DFT results

amorphous HfO2 with 6.7×10¹⁴ OH/cm², trichloro(cyclopentadienyl)hafnium adsorbed on a full inhibitor layer of acetylacetone (enol) (bound by Hacac + OH* → C5H7O2* + H2O; 3.3 per nm²), less one molecule per cell,, 1.19 nm² supercell, gas pressure 10 Pa by transition-state theory on ωB97M-V//r2SCAN+rVV10 (remark: not checked against measurements; one patch of a glass that a learned potential made; with estimated vibrations) → log10 of the equilibrium site occupancy (fraction of sites) by the intact molecule at 250 °C, neglecting reactions -9.1